Simulation summary

Ir2MgY3(1 0 1) slab in P4/mmm, 9.9 Å film by DFT-LDA -> near-Fermi-level density of states (DOS, window half-width ≈ 0.2 eV) 0.753 states/eV per atom
InTi3 in Pm-3m by r²SCAN+SOC -> cell volume per atom 18 Å³/atom
SnGe4Si9 in R3m, neutral H interstitial, 42-atom cell by DFT-LDA -> near-Fermi-level density of states (DOS, window half-width ≈ 0.4 eV) 0.093 states/eV per atom
PtCu in Pmc21, (110) surface, 7.9 Å film by MEAM (force field) -> surface energy σ 1.8 J/m2